Computed values

Within PBEsol + harmonic transition-state theory on rescaled RPBE geometries and vibrations, C_i diffusion in cobalt (Co) (Fm-3m, #225) (ferromagnetic, under 1 bar each of CH4 and H2, as if the solution stayed dilute and no compound formed) (remark: the same calculation in RPBE missed its lab check on diffusivities; beyond the dilute limit, so only a formal value) is found to have a common logarithm of the permeability coefficient in atoms per metre per second at 800 °C of 14.0.